Within PBEsol, a sheet of Al2SeS (on the lattice of Ga2SeS) is found to have an electron affinity of 4.04 eV. Within PBEsol+D3, a 2D form of Sn3S4Se2 is found to have an electron affinity of 5.12 eV. Within HSE06, a 2D form of ScAlCl6 (+3% biaxial strain in its plane) is found to have an electron affinity of 3.83 eV. Within r²SCAN, a 2D form of anhydrous magnesium chloride (MgCl2) (+0.5% biaxial strain in its plane) is found to have an electron affinity of 1.64 eV. A 2D form of ordered SnS0.5Se0.5 (+1.5% biaxial strain in its plane) was studied in PBE0@PBE, where its electron affinity equals 2.91 eV. A sheet of Sn2SeTe was studied in sX-LDA, where its electron affinity equals 3.57 eV. Within HSEsol, a sheet of Au2BrI (remark: doubtful) is found to have an electron affinity of 5.02 eV. A 2D form of thorium nitride iodide (ThNI) was studied in PBEsol+U, where its electron affinity equals 3.30 eV. A sheet of UNI was studied in PBEsol+U, where its electron affinity equals 3.88 eV. A 2D form of cadmium diiodide (CdI2) was studied in r²SCAN, where its electron affinity equals 3.77 eV. Within PBEsol, a sheet of InSe is found to have an electron affinity of 4.37 eV. Within HLE17, a 2D form of GeBiSbTe4 (+2.4% biaxial strain in its plane) (remark: doubtful) is found to have an electron affinity of 6.33 eV. Within HSE06@PBE, a 2D form of ordered In0.75Ga0.25Te (+1.5% uniaxial strain along a shortest lattice vector) is found to have an electron affinity of 3.89 eV. Within mTASK, a 2D form of Ge2Bi2Se5 (-0.5% biaxial strain in its plane) is found to have an electron affinity of 4.01 eV. Within r²SCAN, a sheet of WMoO6 (remark: doubtful) is found to have an electron affinity of 6.96 eV. A 2D form of ordered ZrS1.5Se0.5 was studied in r²SCAN, where its electron affinity equals 5.24 eV. Within PBEsol, a sheet of In2Si2P3Br3 (remark: doubtful) is found to have an electron affinity of 4.21 eV. Within HSE06, a 2D form of ordered CdSe0.75Te0.25 (remark: doubtful) is found to have an electron affinity of 4.50 eV. Within PBEsol, a 2D form of ordered PtS0.5Se1.5 (remark: doubtful) is found to have an electron affinity of 4.59 eV. A 2D form of ordered PbSe0.75Te0.25 was studied in HSE06 (remark: doubtful), where its electron affinity equals 2.97 eV. Within LDA, a sheet of SnSe is found to have an electron affinity of 3.78 eV. A 2D form of InSiTe3 was studied in LDA, where its electron affinity equals 4.52 eV. Within HSE06, a 2D form of NpSO5 (+3.6% biaxial strain in its plane) is found to have an electron affinity of 5.46 eV. Within r²SCAN, a sheet of SnZnSe2 (remark: doubtful) is found to have an electron affinity of 3.94 eV.